First-principles data

MnRhNiSn in F-43m, under biaxial strain of +1% in the (111) plane
functional: DFT-PBEsol
V/N: 14.4 Å³/atom

ordered ZnSe<sub>0.875</sub>Te<sub>0.125</sub> in R3m, under uniaxial strain of -0.75% in the [0001] direction
functional: DFT-PBEsol
average transverse strain: 0.188 %

ZrMoN<sub>2</sub> in P-6m2, under uniaxial strain of +0.5% in the [1-100] direction
functional: DFT-PBE
calculated energy band gap: 0.00 eV

CdGe2HfO5 in P3m1
functional: rev-vdW-DF2
V/N: 14.8 Å³/atom

ZrPtSi in Pnma
functional: DFT-PBE
calculated energy band gap: 0.00 eV

HgZnS2 in P3m1, +1.6% uniaxial strain along [0001], other dimensions held
functional: DFT-PBE
strain-induced change in total energy: 1.982 meV atom⁻¹
σ<sub>uniaxial</sub> (tensile > 0): 1.796 GPa

RuHfCa2O6 in I4/m, No. 87
functional: DFT-PBEsol
density ρ: 6.311 g/cm3
mean nearest-neighbour (NN) spacing: 2.069 angstrom
length of lattice vector a: 5.483 angstrom
lattice parameter c: 7.976 angstrom
mean Ca-site bond distance (CN = 12): 2.785 angstrom

zinc-blende GeC in F-43m
functional: DFT-r2SCAN
V/N: 11.9 Å³/atom

Ti<sub>2</sub>Nb<sub>2</sub>VN<sub>5</sub> in I4mm, under biaxial strain of -1% in the (100) plane
functional: DFT-PBEsol
calculated energy band gap: 0.00 eV

WPbSi<sub>2</sub>O<sub>8</sub> in Pmmm
functional: SevenNet-l3i5 (machine-learned potential)
remark: without LO-TO splitting
maximum zone-center phonon frequency (no LO-TO splitting): 847 cm-1

HfTaNbN<sub>3</sub> in I4mm
functional: PET-OMat-S (machine-learned potential)
formation energy from the elements: -1.26 eV/atom

alpha-WO<sub>3</sub> in P4/nmm, under uniaxial strain of +2.25% in the [001] direction
functional: HSE06@PBE
calculated E<sub>g</sub>^dir: 2.213 eV
measured: unstrained WO3 (P21/c): smallest direct gap = 3.5 eV (direct optical gap, photoelectrochemical)

PtV2O6 in Cmmm
functional: DFT-r2SCAN
largest on-site spin moment: 0.000 μ_B

WReSe<sub>4</sub> in P-6m2
functional: DFT-PBE
density of states within about 0.2 eV of the Fermi energy: 0.581 states/eV per atom
largest on-site spin moment: 0.023 μ_B

Ag<sub>2</sub>Nb<sub>4</sub>O<sub>11</sub> in C2/m
functional: DFT-PBEsol
remark: without LO-TO splitting
maximum zone-center phonon frequency (no LO-TO splitting): 952 cm-1

RuCo in Cm, -1.5% uniaxial strain along [001]
functional: PET-OMat-S (machine-learned potential)
strain-induced change in total energy: 2.811 meV atom⁻¹
σ<sub>uniaxial</sub> (tensile > 0): -5.061 GPa

Cd<sub>5</sub>MnSe<sub>2</sub>Te<sub>4</sub> in Cm
functional: revTPSS
largest on-site spin moment: 4.325 μ_B

ordered GaP<sub>0.5</sub>As<sub>0.5</sub> in P3m1, under biaxial strain of +3% in the (0001) plane
functional: DFT-r2SCAN
electron band mass: 0.15 m_e

ordered W<sub>0.5</sub>Mo<sub>0.5</sub>SSe in Cm
functional: DFT-PBE
harmonic average of the effective mass of holes over crystal directions: 0.747 m_e

NbMo in Cmmm
functional: PET-OMat-S (machine-learned potential)
E − E(P2/m): -5.41 meV atom⁻¹

CdZn<sub>2</sub>O<sub>3</sub> in P3m1
functional: DFT-PBEsol
V/N: 13.1 Å³/atom

ZrSSe, 2D sheet, both in-plane lattice constants changed by +1.5%
functional: DFT-r2SCAN
electron band mass: 0.54 m_e

Ru<sub>2</sub>Nb<sub>2</sub>CN<sub>3</sub> in I4/mmm, external pressure of 10 GPa
functional: DFT-r2SCAN
calculated energy band gap: 0.00 eV

In<sub>2</sub>NAs in R3m
functional: DFT-PBEsol
density ρ: 6.238 g/cm3
mean nearest-neighbour (NN) spacing: 2.287 angstrom
length of lattice vector a: 3.854 angstrom
lattice parameter c: 19.77 angstrom
mean N-site bond distance (CN = 4): 2.258 angstrom